Simulation summary

compound	symmetry	method	result
SnI2O6F2	P21	r2SCAN+rVV10	exfoliation energy 29.0 meV/Å²; exfoliation energy 85 meV/atom; layer ionisation energy 7.63 eV
FeNbTe3	P2_1/m	r2SCAN+rVV10	exfoliation energy 21.1 meV/Å²; exfoliation energy 81 meV/atom; layer ionisation energy 4.88 eV; layer electron affinity 4.82 eV
BiSiTe3	P-31m	r2SCAN+rVV10	exfoliation energy 15.7 meV/Å²; exfoliation energy 72 meV/atom; exfoliation energy from a better stacking 16.0 meV/Å²
TlMnBr4	P-1	r2SCAN+U+rVV10	exfoliation energy 14.3 meV/Å²; exfoliation energy 77 meV/atom; layer ionisation energy 6.57 eV; layer electron affinity 6.20 eV
CaLaRh	R-3m	r2SCAN+rVV10	exfoliation energy 43.1 meV/Å²; exfoliation energy 106 meV/atom; exfoliation energy from a better stacking 46.4 meV/Å²; layer states at Fermi level 0.73 per eV per atom; layer work function 2.57 eV
ZnTi2Sn2O7	C2/c	r2SCAN+rVV10	exfoliation energy 30.7 meV/Å²; exfoliation energy 95 meV/atom; exfoliation energy without relaxing the layer 37.2 meV/Å²
Bi3TeSe6	P2_1/m	r2SCAN+rVV10	exfoliation energy 40.2 meV/Å²; exfoliation energy 107 meV/atom; layer states at Fermi level 0.13 per eV per atom; layer work function 4.20 eV; layer thickness between outermost nuclei 10.64 Å
ZrSeS	Pmn2_1	r2SCAN+rVV10	exfoliation energy 16.7 meV/Å²; exfoliation energy 67 meV/atom; exfoliation energy from a better stacking 16.9 meV/Å²; layer ionisation energy 6.21 eV
Zn(C2NF3)2(AsF6)2	P2_1/c	r2SCAN+rVV10	exfoliation energy 11.7 meV/Å²; exfoliation energy 14 meV/atom; layer ionisation energy 9.59 eV; layer electron affinity 3.14 eV; layer thickness between outermost nuclei 9.99 Å
YAgP2S6	P-31c	r2SCAN+rVV10	exfoliation energy 15.4 meV/Å²; exfoliation energy 53 meV/atom; layer ionisation energy 6.48 eV; layer electron affinity 3.99 eV
NaTaOCl4	C2	r2SCAN+rVV10	exfoliation energy 12.6 meV/Å²; exfoliation energy 47 meV/atom; layer ionisation energy 8.24 eV
AlSe (aluminum monoselenide)	P6_3mc	r2SCAN+rVV10	exfoliation energy 14.4 meV/Å²; exfoliation energy 44 meV/atom; layer ionisation energy 6.07 eV; layer electron affinity 3.78 eV